First-principles data

According to r²SCAN, LaY$_2$GaO$_6$ (#4) has a formation energy of -3.33 eV/atom.